{"compound": "La2Cr2B3", "space_group": "P-3m1", "method": "r2SCAN meta-GGA", "largest local moment [μ_B]": 2.68, "saturation magnetic polarisation Js [T]": 0.00, "magnitude of the spin polarization at the Fermi level [%]": 0.00, "energy of the lowest non-ferromagnetic order relative to the ferromagnetic state [meV per magnetic atom]": -11}
{"compound": "CaFe2O4", "space_group": "P1", "method": "HSE06 hybrid DFT", "calculated direct gap Eg^dir [eV]": 3.23, "observed": "CaFe2O4 (orthorhombic, Pnma): band gap = 1.9 eV"}